DFT results

Compound, Symmetry, Theory, Remark, Result, measured
potassium sodium copper fluoride (K3Na2CuF9), "P2_1/m, #11", r2SCAN, -, average net Bader charge per K atom 0.90 e; average net Bader charge per Na atom 0.90 e; average net Bader charge per Cu atom 1.76 e; average net Bader charge per F atom -0.70 e, -
Mg2Ru5GaB2, Pmc21, r2SCAN, -, net magnetic moment μ 0.00 μB/atom, -
Nb2SiC, "P6_3/mmc, #194", r2SCAN, -, free-carrier plasma energy without interband screening 4.39 eV; minimum unscreened ħω_p over polarizations 3.84 eV; energy of the lowest plasmon mode 18.84 eV; solar absorptance of an opaque sample 44 %; daylight transmission at 10 nm thickness 19 %; width of the hyperbolic region 0.00 eV, -
gadolinium scandium oxide (GdScO2), "R-3m, #166", r2SCAN, -, Sc–O nearest-neighbor distance 2.01 Å; Gd–O nearest-neighbor distance 2.34 Å, -
Zr-Fe-Co compound Zr6FeCo, "Amm2, #38", r2SCAN, -, average atomic basin volume of zirconium from Bader analysis 19.6 Å3; average atomic basin volume of iron from Bader analysis 21.3 Å3; average atomic basin volume of cobalt from Bader analysis 21.2 Å3, -
C3H5N5O3Zn, "Cc, #9", r2SCAN+rVV10, -, N–H nearest-neighbor distance 1.02 Å; C–O nearest-neighbor distance 1.23 Å; C–N nearest-neighbor distance 1.36 Å; Zn–N nearest-neighbor distance 1.97 Å, -
yttrium molybdenum boride (Y3MoB7), "Cmcm, #63", r2SCAN, -, mean imaginary part of the interband dielectric function from 800 to 2500 nm 23, -
magnesium manganese chromium selenide (MgMnCr4Se8), "F-43m, #216", r2SCAN, -, rate of change of the band gap with pressure 14.1 meV/GPa; calculated volume deformation potential of the band gap aV -1.03 eV; calculated volume deformation potential of the minimum direct band gap -1.32 eV; logarithmic derivative of the magnetic moment with respect to volume 0.35; bulk modulus 73.2 GPa, -
C16H12Br2CuN4, "P-1, #2", r2SCAN+rVV10, -, Cu 3d electron count per atom (filled states) 9.3; mean energy of the filled copper 3d states measured from the valence band edge -2.55 eV; C 2p electron count per atom (filled states) 2.7; mean energy of the filled carbon 2p states measured from the valence band edge -5.48 eV; N 2p electron count per atom (filled states) 3.3; mean energy of the filled nitrogen 2p states measured from the valence band edge -5.65 eV, -
CsAuSnSe3, C2/m, r2SCAN with spin–orbit coupling, -, spin-orbit-induced spin splitting in the valence band 0.00 meV; valence-band spin-splitting coefficient α 0.00 eV Å; conduction-band spin splitting 0.00 meV; k-linear conduction-band spin-splitting coefficient 0.00 eV Å, -
La4O4S3, "Amm2, #38", r2SCAN, -, me* 0.53 m_0, -
AcAl(PO4)2, "C2/m, #12", r2SCAN, -, average net Bader charge per Al atom 2.63 e; average net Bader charge per Ac atom 2.44 e; average net Bader charge per P atom 3.90 e; average net Bader charge per O atom -1.61 e, -
lanthanum gallium germanide (La3Ga2Ge3), "I4cm, #108", r2SCAN, -, average net Bader charge per La atom 1.42 e; average net Bader charge per Ga atom -0.40 e; average net Bader charge per Ge atom -1.16 e, -
Y-Mg-Ag compound YMg4Ag5, "P4/mmm, #123", r2SCAN, -, real part of the relative permittivity at 633 nm -10; imaginary part of the dielectric function at 633 nm 11, -
Fr4P2S6, "C2/m, #12", r2SCAN+rVV10, -, average atomic basin volume of francium from Bader analysis 44.1 Å3; average atomic basin volume of phosphorus from Bader analysis 11.4 Å3; average atomic basin volume of sulfur from Bader analysis 35.7 Å3, -
MnOF, "Pm, #6", r2SCAN+U, -, N(EF) 0.059 per eV per atom, -
Ti5InAl4, P4/mmm, r2SCAN, -, average net Bader charge per Ti atom 0.77 e; average net Bader charge per In atom -0.78 e; average net Bader charge per Al atom -0.77 e, -
Ni2GaSeS2, P1, r2SCAN shifted to the HSE06 gap, -, n∞ 3.62; high-frequency dielectric constant ε∞ 13.1; refractive index n (λ = 589 nm) 3.71; long-wavelength birefringence 0.243; optical birefringence at 589 nm 1.183; photon energy hν at the 1 per micron onset of direct absorption 1.32 eV, -
V-Rh-Au compound V3RhAu, "I4mm, #107", r2SCAN, -, average atomic basin volume of vanadium from Bader analysis 11.5 Å3; average atomic basin volume of rhodium from Bader analysis 17.0 Å3; average atomic basin volume of gold from Bader analysis 19.5 Å3, -
Mg-Hf-Rh compound Mg3HfRh4, "R-3m, #166", r2SCAN, -, Mg–Rh nearest-neighbor distance 2.66 Å; Hf–Rh nearest-neighbor distance 2.67 Å, -
Cr2Cu2As3O, P4/nmm, r2SCAN+rVV10, -, average net Bader charge per Cr atom 1.24 e; average net Bader charge per Cu atom 0.16 e; average net Bader charge per As atom -0.50 e; average net Bader charge per O atom -1.29 e, -
lanthanum nickel silicide (La5Ni2Si), "I4/mcm, #140", r2SCAN, -, optical absorption per unit volume of a small spherical particle in water between 400 and 700 nm 16 μm²/μm³; optical absorption per unit volume of a small spherical particle in water between 700 and 1350 nm 5.1 μm²/μm³, -
Mg-Ag compound MgAg5, "R32, #155", r2SCAN, -, Mg-site Vzz 0.19 ×10²¹ V/m²; electric field gradient asymmetry η at the magnesium nucleus 0.00; magnitude of the Mg quadrupole coupling constant 0.894 MHz; maximum magnesium nuclear quadrupole resonance (NQR) frequency 0.268 MHz, -
caesium hexafluorotitanate (Cs2TiF6), "P-3m1, #164", r2SCAN, -, energy above the ground-state hull 0.0 meV per atom; cohesive energy (E_coh) 4.81 eV per atom; ρ_calc 4.28 g/cm3, density 4.1 g/cm³
Ho2NBrCl2, C2/m, HSE06, 4f levels left out, calculated Eg 2.85 eV, -
Ti-Fe-Ga compound Ti2FeGa, "P4/mmm, #123", r2SCAN, -, elastic stiffness constant C11 205 GPa; elastic stiffness constant C12 89.6 GPa; elastic stiffness constant C13 101 GPa; elastic stiffness constant C33 186 GPa; elastic stiffness constant C44 83.2 GPa; elastic stiffness constant C66 75.2 GPa, -
strontium yttrium protactinium phosphide (Sr2YPaP4), "P2/m, #10", r2SCAN+rVV10, -, E_form -1.55 eV per atom, -
barium gallium aluminum sulfide (BaGaAlS4), "P4/nbm, #125", r2SCAN+rVV10, -, bulk modulus B 38 GPa, -
Mn2Fe4GeSi, P-4m2, r2SCAN, -, Mn local moment 2.91 μ_B; Ge local moment -0.12 μ_B; Si local moment -0.13 μ_B, -
SrNF, "C2/m, #12", r2SCAN, -, bulk modulus divided by modulus of rigidity 1.97; longitudinal sound velocity vL 5.27 km/s; shear sound velocity 2.90 km/s; Debye sound velocity vD 3.23 km/s; T_Debye 383 K; lower limit of lattice thermal conductivity 0.98 W/m-K, -
high-pressure δ-vanadium(V) oxide, -, r2SCAN, -, average atomic basin volume of vanadium from Bader analysis 6.5 Å3; average atomic basin volume of oxygen from Bader analysis 11.7 Å3, -
C13H16AgBrN2, P-1, r2SCAN+rVV10, -, bulk modulus B 10 GPa, -